DFT results

We ran rev-vdW-DF2 on the Si-terminated C54 TiSi2(111) slab with W substituted at one Si site 0.6 Å below the surface (cell edges a₀ < b₀ < c₀) (remark: this method missed its lab check on pure metals; the clean surface is partly reconstructed) and found that its substitution energy E_sub (W on the Si site, elemental solid reference states) is 2.65 eV and its seg. energy (ref. like site at depth 4.4 Å, negative favors this site) is 0.70 eV.
We ran r²SCAN+rVV10 on rescaled rev-vdW-DF2 geometries on F in place of one Mo atom 2.3 Å below the stepped Mo(321) surface (F relaxes off the site) (remark: the same calculation in rev-vdW-DF2 missed its lab check on pure metals) and found that its energy to replace one molybdenum atom with fluorine, referred to gaseous HF less half a molecule of H2 and to solid molybdenum is 3.40 eV and its seg. energy (ref. like site at depth 4.0 Å, negative favors this site) is -0.37 eV.